Calculated properties

DFT-r2SCAN gives Cu2TeSeS2 (space group Cmc21, #36) a calculated least direct gap of 0.38 eV and a calculated band gap with spin-orbit coupling of 0.25 eV.

DFT-HSE06 gives tetragonal AmNaRb$_{2}$F$_{6}$ (space group I4/m) a calculated least direct gap of 3.62 eV.

DFT-HSE06 predicts that monoclinic SnTi$_{3}$O$_{8}$ (space group P2) has a calculated least direct gap of 4.17 eV, a calculated band gap with spin-orbit coupling of 4.01 eV and a calculated least direct gap with spin-orbit coupling of 4.17 eV.

DFT-HSE06 gives monoclinic Sc$_{2}$CeRb$_{3}$Te$_{6}$ (space group C2/m) a calculated least direct gap of 2.51 eV.

DFT-HSE06 predicts that cubic SnZrRa$_{2}$O$_{6}$ (space group Fm-3m) has a calculated least direct gap of 5.52 eV, a calculated band gap with spin-orbit coupling of 5.49 eV and a calculated least direct gap with spin-orbit coupling of 5.52 eV.

DFT-HSE06 predicts that trigonal Re$_{2}$CaSr$_{3}$N$_{6}$ (space group P-3m1) has a calculated least direct gap of 2.82 eV, a calculated band gap with spin-orbit coupling of 2.75 eV and a calculated least direct gap with spin-orbit coupling of 2.75 eV.

r2SCAN+rVV10 gives triclinic PuIn$_{2}$RbBr$_{6}$ (space group P1) a calculated least direct gap of 1.10 eV and a calculated band gap with spin-orbit coupling of 0.92 eV.

r2SCAN+U predicts that Sr2Pb2HoCu3O8 (space group P21/c) (remark: 4f levels left out) has a calculated least direct gap of 1.20 eV and a calculated band gap with spin-orbit coupling of 1.11 eV.

DFT-r2SCAN predicts that weberite-type TaDy$_{3}$O$_{7}$ (space group C222$_{1}$) (remark: 4f levels left out) has a calculated least direct gap of 4.28 eV, a calculated band gap with spin-orbit coupling of 3.93 eV and a calculated least direct gap with spin-orbit coupling of 4.18 eV.

DFT-HSE06 predicts that orthorhombic ErSmS$_{2}$Br$_{2}$ (space group Pmm2) (remark: 4f levels left out) has a calculated least direct gap of 3.69 eV.

DFT-r2SCAN predicts that monoclinic YK$_{2}$RbF$_{6}$ (space group P2$_{1}$/c) has a calculated least direct gap of 7.26 eV.

DFT-HSE06 gives orthorhombic HgBa$_{4}$I$_{5}$ (space group Immm) a calculated least direct gap of 0.54 eV and a calculated band gap with spin-orbit coupling of 0.53 eV.

DFT-HSE06 gives BaCa2MgSi2O8 (space group P-3) a calculated least direct gap of 7.05 eV and a calculated band gap with spin-orbit coupling of 6.93 eV.

r2SCAN+U predicts that monoclinic Np$_{2}$BaF$_{8}$ (space group C2/m) has a calculated least direct gap of 2.95 eV and a calculated band gap with spin-orbit coupling of 2.61 eV.

DFT-HSE06 gives monoclinic HfCrTlSe$_{4}$ (space group P2/m) a calculated least direct gap of 1.19 eV and a calculated band gap with spin-orbit coupling of 1.05 eV.

DFT-HSE06 predicts that tetragonal Bi$_{2}$O$_{2}$S (space group I4/mmm) has a calculated least direct gap of 2.36 eV, a calculated band gap with spin-orbit coupling of 1.27 eV and a calculated least direct gap with spin-orbit coupling of 2.05 eV.

DFT-HSE06 predicts that rhombohedral Al$_{2}$ScCON (space group R-3m) has a calculated least direct gap of 1.91 eV and a calculated band gap with spin-orbit coupling of 1.09 eV.

DFT-HSE06 gives Ge4Sb2Te7 (space group R-3m) a calculated least direct gap of 0.54 eV, a calculated band gap with spin-orbit coupling of 0.28 eV and a calculated least direct gap with spin-orbit coupling of 0.28 eV.

DFT-HSE06 predicts that monoclinic HfAgTlS$_{3}$ (space group P2$_{1}$/m) has a calculated least direct gap of 2.03 eV, a calculated band gap with spin-orbit coupling of 1.93 eV and a calculated least direct gap with spin-orbit coupling of 2.02 eV.

DFT-HSE06 gives rhombohedral BaCa$_{2}$P$_{2}$O$_{8}$ (space group R-3) a calculated least direct gap of 7.79 eV and a calculated band gap with spin-orbit coupling of 7.53 eV.

DFT-HSE06 gives CuBe2Cl6 (space group C2/c) a calculated least direct gap of 2.93 eV.

DFT-HSE06 gives CsTl(HF2)2 (space group I422) a calculated least direct gap of 7.00 eV, a calculated band gap with spin-orbit coupling of 5.97 eV and a calculated least direct gap with spin-orbit coupling of 6.34 eV.

DFT-HSE06 gives monoclinic CrCa$_{2}$NaCl$_{8}$ (space group P2/m) a calculated least direct gap of 3.78 eV.

DFT-HSE06 predicts that monoclinic NpUK$_{2}$S$_{6}$ (space group P2$_{1}$/c) has a calculated least direct gap of 1.49 eV.

DFT-HSE06 predicts that hexagonal UK$_{2}$F$_{6}$ (space group P-62m) has a calculated least direct gap of 3.56 eV.

DFT-r2SCAN predicts that Na3In3RhO8 (space group R-3m) has a calculated least direct gap of 0.32 eV.

DFT-HSE06 gives hexagonal MgOHCl (space group P6$_{3}$mc) a calculated least direct gap of 5.94 eV and a calculated band gap with spin-orbit coupling of 5.90 eV.

DFT-r2SCAN predicts that CeYCu2O2Te2 (space group P4mm) has a calculated least direct gap of 0.67 eV and a calculated band gap with spin-orbit coupling of 0.62 eV.

DFT-HSE06 predicts that monoclinic NpEuO$_{4}$ (space group C2/c) has a calculated least direct gap of 2.70 eV.

DFT-HSE06 gives monoclinic HgCs$_{2}$IBr$_{3}$ (space group P2$_{1}$/m) a calculated least direct gap of 3.35 eV, a calculated band gap with spin-orbit coupling of 3.13 eV and a calculated least direct gap with spin-orbit coupling of 3.13 eV.

DFT-HSE06 predicts that monoclinic Cr$_{2}$ZnO$_{7}$ (space group P2$_{1}$) has a calculated least direct gap of 3.91 eV and a calculated band gap with spin-orbit coupling of 3.90 eV.

DFT-HSE06 predicts that PbLuCuSe3 (space group Cmcm) has a calculated least direct gap of 2.14 eV, a calculated band gap with spin-orbit coupling of 1.49 eV and a calculated least direct gap with spin-orbit coupling of 1.84 eV.